Calculated properties

Task: estimate the r²SCAN+rVV10 with HSE06 band edges result for a film of Ag3Sn(100) on K2S(111) (remark: this method failed a lab check: a barrier's change between two metals on one substrate).
Answer: electron barrier 1.84 eV and hole barrier 1.52 eV

Task: estimate the r²SCAN+rVV10 with HSE06 band edges result for TiS2/SnS2 monolayer (remark: this method failed a lab check: a barrier's change between two contacts, against spectra).
Answer: electron barrier 0.846 eV and hole barrier 1.62 eV

Task: estimate the r²SCAN with HSE06 band edges result for a Dy/InAlP2(110) Schottky junction (remark: this method failed a lab check: a barrier's change between two contacts on one III–V crystal; this method failed a lab check: a barrier's change between two nitrides or other such compounds on Si or Ge; 4f levels left out).
Answer: electron barrier 0.650 eV and hole barrier 1.58 eV

Q: What does r²SCAN+rVV10 with HSE06 band edges give for a film of Ag(111) on Ga2Te5(121), lattice match 2 (remark: this method failed a lab check: a barrier's change between two metals on one substrate)?
A: The electron barrier is 0.729 eV and the hole barrier is 0.766 eV.

Task: estimate the r²SCAN+rVV10 with HSE06 band edges result for Fm-3m Ag(100) on R-3m ScAlCO(10-11) (remark: this method failed a lab check: a barrier's change between two metals on one substrate).
Answer: electron barrier 0.717 eV and hole barrier 0.451 eV

Task: estimate the r²SCAN+rVV10 with HSE06 band edges result for P63/mcm Zr5Si3(0001) on P63/mmc MnTe(0001) (remark: this method failed a lab check: a barrier's change between two metals on one substrate).
Answer: electron barrier 0.548 eV and hole barrier 0.517 eV

Task: estimate the r²SCAN+rVV10 with HSE06 band edges result for P63/mmc PdTe(10-10) on R-3m NaN3(01-12) (remark: this method failed a lab check: a barrier's change between two metals on one substrate).
Answer: electron barrier 3.83 eV and hole barrier 1.41 eV

Task: estimate the r²SCAN+rVV10 with HSE06 band edges result for P21/c MoO2(10-1) on P21/m ZrSe3(001) (remark: this method failed a lab check: a barrier's change between two metals on one substrate).
Answer: electron barrier 0.914 eV and hole barrier 0.0324 eV